DFT results

Within r2SCAN+rVV10, a t-Hf0.5Zr0.5O2 (101) slab in vacuum (P42/nmc, 5 cation layers) (Miller indices referred to a 3.6 × 3.6 × 5.2 Å cell, alternating Hf and Zr planes, 5 H2O adsorbed per 45 Å² cell on each surface) (remark: not checked against measurements; some molecules are loosely bound and turn easily; sensitive to the arrangement of H) is found to have an absolute vacuum-level difference between the two surfaces of 0.89 eV and an ionization energy shift with respect to the bare film (referenced to the bulk band edge, average of both faces) of -1.82 eV.
a polar o-phase (Pca21) ZrO2 (100) film with 6 layers of metal ions and vacuum on both sides (polar c axis, coverage of 1 HF per 26 Å² on each face) was studied in HSE06 on r2SCAN+rVV10 geometries (remark: not checked against measurements; sensitive to the arrangement of H), where its absolute vacuum-level difference between the two surfaces equals 0.00 eV and its ionization energy shift with respect to the bare film (referenced to the bulk band edge, average of both faces) equals 0.24 eV.
Within LDA on r2SCAN+rVV10 geometries, a free-standing (110) film of 8 cation layers cut from monoclinic (P21/c) HfO2 (with 1 × (O replaced by NH) on each face per 38 Å² cell) (remark: not checked against measurements; sensitive to the arrangement of H) is found to have an absolute vacuum-level difference between the two surfaces of 0.00 eV.
Within PBEsol on r2SCAN+rVV10 geometries, an unsupported (-201) thin film of β-phase (C2/m) Ga2O3 with a thickness of 6 cation layers (indexing cell 12.2 × 3.0 × 5.8 Å, surface cell 2×1, HCl coverage per face: 2 per 45 Å²) (remark: not checked against measurements; sensitive to the arrangement of H) is found to have an absolute vacuum-level difference between the two surfaces of 0.00 eV.
Within r2SCAN on r2SCAN+rVV10 geometries, a free-standing fluorite (Fm-3m) CeO2(100) slab with 6 cation layers (NH3 adsorbed on both faces, 1 per 29 Å² on each) (remark: not checked against measurements; sensitive to the arrangement of H) is found to have an absolute vacuum-level difference between the two surfaces of 0.00 eV.
an unsupported monoclinic θ-Al2O3(100) film (C2/m, 6 cation layers) (indexing cell 11.8 × 2.9 × 5.6 Å, surface cell 2×1, NH3 coverage per face: 1 per 33 Å²) was studied in PBEsol on r2SCAN+rVV10 geometries (remark: not checked against measurements; sensitive to the arrangement of H), where its absolute vacuum-level difference between the two surfaces equals 0.00 eV.
a substrate-free TiO2 film (tetragonal rutile, P42/mnm) with (101) orientation and 6 layers of cations (cell: 2×1, cell area: 50 Å², H2O uptake: 7 per face per cell) was studied in PBEsol on r2SCAN+rVV10 geometries (remark: not checked against measurements; some molecules are loosely bound and turn easily; sensitive to the arrangement of H), where its absolute vacuum-level difference between the two surfaces equals 0.11 eV.
a freestanding MgO thin film with (100) surfaces and 8 cation layers derived from the Fm-3m rocksalt structure (cell: 2×2, cell area: 35 Å², NH3 uptake: 1 per face per cell) was studied in r2SCAN on r2SCAN+rVV10 geometries (remark: not checked against measurements; sensitive to the arrangement of H), where its absolute vacuum-level difference between the two surfaces equals 0.00 eV.
Within LDA on r2SCAN+rVV10 geometries, an unsupported orthorhombic SnO2(100) film (α-PbO2 type, Pbcn, 6 cation layers) (Miller indices referred to a 4.7 × 5.7 × 5.2 Å cell, 2 HF adsorbed per 30 Å² surface cell on each side) (remark: not checked against measurements; sensitive to the arrangement of H) is found to have an absolute vacuum-level difference between the two surfaces of 0.00 eV.